Q: What does DFT-r2SCAN give for YAuAs₂ [Cmce, No. 64]?
A: The states at Fermi level with spin-orbit coupling is 0.15 per eV per atom.